Simulation summary

Task: estimate the r²SCAN+rVV10 result for triclinic SbS3 (space group P-1) (remark: doubtful: it includes the strain energy of another functional's geometry).
Answer: formation energy -0.14 eV/atom

Q: What does PET-MAD-S 1.6 (machine-learned potential) give for orthorhombic Ga2Al4P3Sb3 (space group Pmm2)?
A: The formation energy is -0.38 eV/atom.

Task: estimate the N12 result for WAu3Ni (space group C2/c) (remark: doubtful: it includes the strain energy of another functional's geometry).
Answer: formation energy 0.32 eV/atom

Task: estimate the LAK result for monoclinic Fe2TeSeS2 (space group Pm) (remark: doubtful: it includes the strain energy of another functional's geometry).
Answer: formation energy 0.00 eV/atom

Q: What does DFT-PBEsol give for monoclinic cadmium tin sulfide Cd2SnS3 (space group C2/c)?
A: The formation energy is -0.53 eV/atom.

Q: What does vdW-DF3-opt1 give for Rh8Al5Ga3 (space group P1) (P1 order with 58% unlike pairs) (remark: doubtful: it includes the strain energy of another functional's geometry)?
A: The formation energy is -0.79 eV/atom.

Task: estimate the DFT-r2SCAN result for rhombohedral cesium sodium antimonide CsNa2Sb (space group R3m).
Answer: formation energy -0.54 eV/atom

Task: estimate the DFT-r2SCAN result for Zr2Fe2GeSb (space group I-42d) (spins ferromagnetic).
Answer: formation energy -0.36 eV/atom